HSE06 on r²SCAN geometries gives an O atom (bonded to 3 Ga; 2.82 Å from the defect) at an O vacancy (charge 0; the missing O was bonded to 3 Ga; nearest metals Ga at 1.5 Å, Ga at 1.7 Å, Ga at 2.4 Å, Ga at 3.1 Å and Ga at 3.4 Å) in amorphous Ga-Zn oxide (Ga:Zn = 5:1) (remark: such values missed their lab check; a learned potential made the glass) a ¹⁷O C_Q of 3.60 MHz.